PBEsol ΔSCF on HSE06 geometries run on a-ZrO2/a-Al2O3 stack, Zr atom (bonded to 6 O at 1.94 to 2.37 Å; 2.1 Å from the defect's centre; 0.4 Å into the amorphous ZrO2 from the interface) at an O vacancy (charge +2; 0.5 Å into the amorphous Al2O3 from the interface) in a stack (remark: atoms' shifts narrowly missed their lab check; one small model of the interface; includes a wider rearrangement of the stack; not converged with the cell's size) finished: Zr 3d binding energy shift relative to the average inside the defect-free amorphous ZrO2 = 0.72 eV, zirconium 3d chemical shift excluding final-state screening, referred to the average photoemission line inside the amorphous ZrO2 film without the defect = 0.67 eV